DFT results

formula & space group & case & functional & remark & energy relative to the Pm order with 67% unlike pairs [meV/atom] \\
\hline
ordered Ag4Al1.5Ga1.5 & Pm & Pm order with 42% unlike pairs & r²SCAN+D4+SOC & doubtful: it includes the strain energy of another functional's geometry & -2.626 \\
InGa2NAsP & Pm & Pm order with 56% unlike pairs & MACE-MPA-0 (machine-learned potential) & - & -2.929 \\